Compound, Symmetry, System, Theory, Remark, Result
La2Y2GePTe2, "Cmm2, no. 35", 2/2 SL, hybrid DFT (HSE06), -, ΔEf -1.53 eV/atom
MoPdCoNiGe2, "P4mm, no. 99", 1/1 SL, DFT (PBEsol), "doubtful: the average over energy may be far from the value at the Fermi level itself, and can even change the other way", DOS within ~0.4 eV of EF 0.886 states/eV per atom
TaNbRu2Co2Al2, "P-4m2, no. 115", 2/2 SL, SOGGA, -, ΔEf -0.49 eV/atom
NbWB4, R3m, 1 + 1 superlattice, MACE-MPA-0 (machine-learned potential), -, K0 306 GPa